We ran GGA-PBEsol on In4P3As (space group P3m1) (+0.8% [0001] uniaxial strain) (remark: without LO-TO splitting) and found that its highest zone-center phonon frequency is 323 cm⁻¹.